Calculated properties

| Compound | Case | Theory | Result |
|---|---|---|---|
| monoclinic (P21/c) HfO2 with Sc on 12.5% of the cation sites and Nb on 12.5% of the cation sites | stress-free, one quasi-random Hf24Sc4Nb4O64 cell | r²SCAN+rVV10 | average Bader charge of Sc 2.12 e; average Bader charge of Hf 2.72 e; average Bader charge of Nb 2.88 e; average Bader charge of O -1.33 e |
| wz-GaN with a cation-site Sc concentration of 66.7% | unstressed, disorder represented by a single Sc₃₂Ga₁₆N₄₈ quasirandom cell | r²SCAN+rVV10 | average Bader charge of Sc 1.89 e; average Bader charge of Ga 1.63 e; average Bader charge of N -1.80 e |